Simulation summary

## erbium pyrogermanate (Er2Ge2O7)
r²SCAN results
electron density-of-states effective mass: 0.44 m₀
Nc at room temperature: 7.3e+18 cm^-3
ΔE to next CB: 1.11 eV
effective hole mass: 14 m₀
valence band DOS mass: 13 m₀
Nv at room temperature: 1.2e+21 cm^-3

## C19H17N (P21)
r²SCAN+rVV10 shifted to the HSE06 gap results
b-axis refractive index at 589 nm: 1.77
principal refractive index at 589 nm (axis nearly normal to the ab plane): 1.86
refractive index n at 3° from [100] (λ = 589 nm): 2.07

## Li2CeSnCl8 (lithium cerium tin chloride) (P-1)
r²SCAN+rVV10 shifted to the HSE06 gap results
long-wavelength index of refraction: 2.05
high-frequency dielectric constant: 4.22
long-wavelength refractive-index anisotropy: 0.449
optical anisotropy Δn (589 nm): 1.713
lowest photon energy with direct absorption coefficient α_dir ≥ 1 μm⁻¹: 1.55 eV
computed energy difference ΔE (absorption onset minus band gap): 0.24 eV

## Zr4AuSnC2 (P-6m2), 119Sn Mössbauer spectrum
r²SCAN results
Sn IS vs. CaSnO3 or SnO2: 2.07 mm/s
Mössbauer quadrupole splitting of tin: 2.60 mm/s
Sn-site Vzz: -31.3 ×10²¹ V/m²
EFG asymmetry (Sn): 0.00

## BaDyFe4O7 (barium dysprosium iron oxide) (P1)
r²SCAN+U results
electron effective mass along an axis tilted 11 degrees from [111]: 5.0 m₀
electron effective mass along an axis tilted 11 degrees from [01−1]: 8.7 m₀
electron effective mass along an axis tilted 9 degrees from [1−1−1]: 13 m₀

## Ba3Cu2PuO9 (barium copper plutonium oxide) (C2/m)
r²SCAN results
unsigned on-site spin magnetic moment (Cu, w/ SOC): 0.58 μ_B
unsigned on-site spin magnetic moment (Pu, w/ SOC): 1.20 μ_B

## intermetallic Ti4Ni3Rh2 (C2/m)
r²SCAN results
magnetic moment: 0.11 μ_B/atom

## intermetallic MnPd5Cu4 (P4/mmm)
r²SCAN results
plasma frequency ωp: 4.50 eV
r.m.s. Fermi speed: 5.95 ×10⁵ m/s
ρ0λ product: 15.6 ×10⁻¹⁶ Ω m²
minimum plasma frequency: 4.37 eV
ħω_p (max): 4.56 eV
resistivity–mean free path product along the best axis: 15.6 ×10⁻¹⁶ Ω m²

## RbDy2Ag3Te5 (rubidium dysprosium silver telluride) (Cmcm)
r²SCAN+rVV10 results
electron band mass: 0.52 m₀

## intermetallic ZrPtZn3 (P21/m)
r²SCAN results
remark: metallic, and in good metals electrons carry most of the heat
Pugh's ductility index (B/G): 2.53
vl: 4.48 km/s
shear wave velocity: 2.28 km/s
Debye-averaged speed of sound: 2.55 km/s
TD: 303 K
κ_min: 0.80 W/m-K

## intermetallic Au2Zn (Cmcm)
r²SCAN results
ε2^inter(0.5 eV): 56
ε2^inter(0.75 eV): 54
ε2^inter(1 eV): 41
ε2^inter(1.25 eV): 24
ε2^inter(1.5 eV): 16
ε2^inter(2 eV): 8.1

## AgCuNp2O8 (silver copper neptunium oxide) (P-1)
r²SCAN shifted to the HSE06 gap results
refractive index at 589 nm in a direction 45° from the b axis: 1.31
refractive index n at 45° from [100] (λ = 589 nm): 2.16
refractive index (589 nm, 17° from c): 2.79

## intermetallic Y3PtAg2 (P-3m1)
r²SCAN results
DOS(EF) (with SOC): 0.47 per eV per atom

## ordered Zr0.5Ti1.5C (P-3m1)
r²SCAN results
atomic volume: 14.4 Å^3/atom

## Ba2ReH7 (barium rhenium hydride) (Fmm2)
r²SCAN results
Ba-site Vzz: -7.44 ×10²¹ V/m²
EFG asymmetry (Ba): 0.06
size of the Ba NMR quadrupolar coupling CQ: 42.4 MHz
highest NQR transition frequency for Ba: 21.2 MHz
Re-site Vzz: -7.69 ×10²¹ V/m²
EFG asymmetry (Re): 0.28

## Nb2Fe5SiB2 (P4/mbm)
r²SCAN results
R(450 nm): 55 %
R(550 nm): 56 %
R(633 nm): 54 %
R(650 nm): 54 %

## intermetallic SrCaAg (Pnma)
r²SCAN results
Bader volume averaged over Sr sites: 25.5 Å3
Bader volume averaged over Ca sites: 19.8 Å3
Bader volume averaged over Ag sites: 56.5 Å3

## Ta6W5Mo (Immm)
r²SCAN results
Ta–Mo nearest-neighbor distance: 2.79 Å
Ta–W nearest-neighbor distance: 2.79 Å

## La2RhAu3Sn4 (P-4m2)
r²SCAN results
perceptual lightness L*: 79
CIELAB a*: -2
yellowness (b*): 7
CIE 1976 a,b chroma: 7

## Mn3RhAs4 (P2/m)
r²SCAN results
per-atom electron population of the occupied Mn(3d) states: 5.5
band center ε_3d − EF of occupied Mn states: -3.57 eV
per-atom electron population of the occupied Rh(4d) states: 8.3
band center ε_4d − EF of occupied Rh states: -3.17 eV
per-atom electron population of the occupied As(4s) states: 1.7
band center ε_4s − EF of occupied As states: -11.60 eV

## intermetallic NiAu2Sn2 (I41/amd)
r²SCAN results
ε2^inter(0.5 eV): 92
ε2^inter(0.75 eV): 62
ε2^inter(1 eV): 42
ε2^inter(1.25 eV): 28
ε2^inter(1.5 eV): 24
ε2^inter(2 eV): 16

## intermetallic Ca2Pd3AuSn4 (P-4m2)
r²SCAN results
3d-projected local density of states at the Fermi level per eV per calcium atom: 0.36
4d-projected local density of states at the Fermi level per eV per palladium atom: 0.22
5d-projected local density of states at the Fermi level per eV per gold atom: 0.12
5s-projected local density of states at the Fermi level per eV per tin atom: 0.054
5p-projected local density of states at the Fermi level per eV per tin atom: 0.49

## intermetallic Ca4PdAu (P4/mmm)
r²SCAN results
density of states at the Fermi level: 0.42 per eV per atom

## BaNiIrSi2 (barium nickel iridium silicide) (I-4m2)
r²SCAN results
R(450 nm): 36 %
R(550 nm): 47 %
R(633 nm): 56 %
R(650 nm): 57 %

## PuMg2H7 (plutonium magnesium hydride) (P41212)
r²SCAN shifted to the HSE06 gap results
computed energy difference ΔE (absorption onset minus band gap): 0.00 eV
lowest photon energy with direct absorption coefficient α_dir ≥ 10 μm⁻¹: 2.35 eV
linear absorption coefficient (direct transitions, 589 nm): 0.00 per μm
η_max of an ideal 0.5 μm thick solar cell (direct transitions only): 17.5 %

## VMo2Se2S4 (P3m1)
r²SCAN+rVV10 results
conduction-band effective mass parallel to the ab plane: 0.50 m₀

## ordered K0.5Li0.5F (P4/nmm)
r²SCAN results
computed bandgap energy: 7.58 eV

## intermetallic ZrMnCu4 (F-43m)
r²SCAN results
R(450 nm): 52 %
R(550 nm): 59 %
R(633 nm): 57 %
R(650 nm): 57 %

## VMnRuSi (vanadium manganese ruthenium silicide) (F-43m)
r²SCAN results
reflection dip wavelength λ_dip: 410 nm
dip reflectance: 53 %

## HgBiSb (mercury bismuth antimonide) (P21/m)
r²SCAN+rVV10 results
worst-axis ρ0λ: 57.5 ×10⁻¹⁶ Ω m²

## SbSe2 (Cm)
r²SCAN+rVV10 results
hull distance: 87 meV per atom
atomisation energy per atom: 2.89 eV per atom
ρ: 5.55 g/cm^3
formation energy with SOC: -0.150 eV per atom

## Ti2Ni2AlSb (titanium nickel aluminum antimonide) (I-42d)
r²SCAN results
first-order pressure coefficient of the electronic gap: 6.0 meV/GPa
computed slope of Eg versus the natural logarithm of volume: -0.84 eV
computed volume deformation potential of the minimum direct band gap: -0.92 eV
K: 139 GPa